Simulation summary

α-cristobalite SiO2(101) surface with 4.9 single silanols/nm², etch step (*CH2)SiF3 + HF(g) + NH3(g) → *CH3 + NH3(g) + SiF4(g) (HF breaking the last Si-C back bond, with NH3 as the proton's relay), in-plane cell area of 1.63 nm² by HSE06-D3(BJ)//r2SCAN+rVV10 with a CCSD(T) cluster correction (remark: not checked against measurements) → reaction energy from separated reactants to separated products -1.05 eV, adsorbed product complex energy with respect to the isolated reactants -1.69 eV, energy cost of releasing both volatile products from the surface into the gas phase 0.64 eV
AlN(0001), with three F for every four top Al atoms, etch step *AlF + HCl(g) → *AlF-Cl + H (on 1 N), where Cl is shared with Al (HCl splitting its H-Cl bond), at a site with one Al that starts bonded to F at 1.67, N at 1.91, N at 1.93 and N at 1.93 Å, 1.00 nm² cell by rev-vdW-DF2//r2SCAN+rVV10 (remark: not checked against measurements; a higher saddle may lie on the way; a lower path may exist; the molecule first splits at other atoms; the polar slab has an unscreened field; the saddle covers only a later part of the step) → activation energy from the adsorbed state 1.33 eV, E(TS) − E(separated reactants) 0.37 eV
am-HfO2 with a surface F concentration of 6.7 at./nm², surface F atom (bonded to 2 Hf, and to Hf of the adsorbate; 2.0 Å below the adsorbate-free surface's top heavy atom) beside intact adsorbed Hf(NMe2)4, θ = 0.84 nm⁻² by r2SCAN+rVV10 (remark: one small patch, and a learned potential made the glass; the surface is metastable, as it has a lower form) → smallest bonded F–Hf distance 2.13 Å, length of the longest fluorine–hafnium bond 2.64 Å, F–Hf bond length to the adsorbate 2.24 Å
a-In–Ga–Zn–O with cation ratio In:Ga:Zn = 3:2:1, mean spectrum of 8 random O atoms, defect-free quenched configuration #5, spectral broadening 1 eV, measured ZnO peak used as the energy calibration standard by r2SCAN with half a core hole (remark: such values missed their lab check; a learned potential made the glass) → rising-edge energy at 0.25 Mb in the O K-edge absorption spectrum 531.86 eV, O K-edge absorption centroid position in the 528–548 eV window 538.65 eV, oxygen K-edge absorption peak energy (1st of 3 peaks) 534.4 eV, absorption peak position E_peak at the O K edge (peak 2 of 3) 535.9 eV, E_peak (O K-edge absorption, peak 3 of 3) 537.9 eV
PH3 adsorbed on α-Al2O3(1-102) fluorinated to 8.2 terminal (μ1) F and 8.2 bridging F per nm², molecular adsorption, coverage 0.82 nm⁻² by r2SCAN+rVV10 (remark: the surface is metastable, as it has a lower form; a bond of the surface opens) → shortest P-Al bond length between adsorbate and surface 2.46 Å, largest change in P-H bond length on adsorption -0.021 Å
Ga at the Al site near the GaN(0001) interface with Al2O3 on top, 2.8 Å inside the a-Al2O3 layer, measured from interface 1 with the Ga-face (0001) of GaN, site bonded to 6 O atoms by HISS (remark: one site in one model; shallow levels aren't counted) → equilibrium defect charge state across the full band gap of GaN 0.00 e
Si–Si bond cleavage in the silicon cluster model SiH3-SiH3 by HF in water, microsolvated by 4 extra waters, 1 mol/L etchant, associative route by PBE0-D3(BJ)/SMD//B3LYP-D4 (remark: this method missed its lab check; a structure keeps a stray imaginary mode) → relative Gibbs free energy of transition state 2 at 25 °C (Si–Si bond cleavage and H transfer, separated reactants taken as zero) 104.4 kJ/mol
C6H6 adsorbed on the Rh (100) facet by detailed balance with unit sticking on r2SCAN+rVV10//rev-vdW-DF2 (remark: the same calculation in rev-vdW-DF2 missed its lab check on binding energies) → log₁₀ of the desorption rate coefficient in s⁻¹ at 200 °C -18.7, log₁₀ of the desorption rate coefficient in s⁻¹ at 300 °C -12.5, log₁₀ of the desorption rate coefficient in s⁻¹ at 400 °C -8.2